Simulation summary

| Crystal | System | Theory | Remark | C_Q(⁷¹Ga) [MHz] |
|---|---|---|---|---|
| amorphous form of InGaZnO₄ | Ga atom (bonded to 4 O; 2.81 Å from the defect) at an O vacancy holding one H (charge -1; as H on metal; the missing O was bonded to 2 In and 1 Zn; nearest metals In at 2.0 Å, In at 2.1 Å, Zn at 2.4 Å, Ga at 2.8 Å and Ga at 2.9 Å) | HSE06 on r2SCAN geometries | such values missed their lab check; a learned potential made the glass; metals trap two of the electrons, and in HSE06 such forms are almost never as stable as charge +1 | -19.4 |